Task: estimate the r2SCAN+rVV10, without spin-orbit coupling, over all directions result for cubic As1 Br6 Cs2 Na1 (Fm3̄m, no. 225).
Answer: me* 0.44 m_e

Task: estimate the HSE06 with spin-orbit coupling where it matters, over all directions result for tetragonal B1 Cu2 Ga1 S4 (I4̄, no. 82) (carriers: electrons).
Answer: me* 0.48 m_e

Q: What does r²SCAN give for monoclinic Ba7 Mo4 O19 (C2/m, no. 12)?
A: The me* is 1.99 m_e.

Task: estimate the HSE06 with spin-orbit coupling where it matters, over all directions result for triclinic Si1 Te3 Tl3 (P1̄, no. 2).
Answer: me* 0.68 m_e

Q: What does HSE06 with spin-orbit coupling where it matters, over all directions give for BeGeAs2 (I-42d)?
A: The me* is 0.37 m_e.

Q: What does r2SCAN+rVV10, without spin-orbit coupling, over all directions give for CaY2S4 (Pnma)?
A: The me* is 0.50 m_e.

Q: What does HSE06 with spin-orbit coupling where it matters, over all directions give for chalcopyrite AgGaTe₂?
A: The me* is 0.10 m_e.

Q: What does r2SCAN+rVV10, without spin-orbit coupling, over all directions give for MgZnS2 (Pna21)?
A: The me* is 0.25 m_e.

Q: What does r²SCAN give for triclinic Bi14 O24 W1 (P1, no. 1)?
A: The me* is 1.20 m_e.

Task: estimate the HSE06 with spin-orbit coupling where it matters, over all directions result for In5As3Se3 (Pmm2).
Answer: me* 0.10 m_e

Q: What does HSE06 with spin-orbit coupling where it matters, over all directions give for monoclinic Cu2 S2 Se2 Si1 Zn1 (C2, no. 5)?
A: The me* is 0.21 m_e.

Task: estimate the r2SCAN, without spin-orbit coupling, over all directions result for rhombohedral Ge1 I2 Lu2 (R3̄m, no. 166).
Answer: me* 0.37 m_e